| Formula | Case | Functional | Result |
|---|---|---|---|
| product complex of the gas-phase ligand exchange MoO2(acac)2 + Zn(C2H5)2 → MoO2(C2H5)(acac) + Zn(C2H5)(acac) | singlet; acac: acetylacetonate | ωB97X-D3(BJ) | S − ΣS(free reactants) at 298 K, 1 bar -204.8 J/(mol K); bond length d_O–Zn of the additional bond between the two reacting species 2.11 angstrom; O-Zn MBO (additional reactant–reactant bond) 0.28; Hirshfeld charge of the first reactant fragment -0.06 e |
| reactant adduct in the vapor-phase protolysis step Ti(CH₃O)₃Cl + CH₃OH → Ti(CH₃O)₄ + HCl | singlet | ωB97X-D3(BJ) | S − ΣS(free reactants) at 298 K, 1 bar -163.4 J/(mol K); Hirshfeld charge of the first reactant fragment -0.21 e |